C$_{34}$H$_{54}$Se$_2$ (P-1)
functional: rVV10
remark: doubtful
electron effective mass m*: 6.12 m_0

HfO$_2$ (Pbca)
functional: r2SCAN
electron effective mass m*: 0.93 m_0

Rb$_2$LaBiS$_4$ (P2/m)
functional: MGGAC
electron effective mass m*: 0.47 m_0

C16H4F6P2S2 (P-1)
functional: rVV10
electron effective mass m*: 3.02 m_0